DFT results

Calculations on GaBPAs [R3m, #160] with LDA yield a lowest zone-center optical phonon frequency (negative if imaginary) of 96.84 cm^-1.

With optB88-vdW, we obtain for Au2Cu [Cmcm] (remark: doubtful: it includes the strain energy of another functional's geometry) a relative energy vs. I4/mmm ordering of 21.72 meV per atom.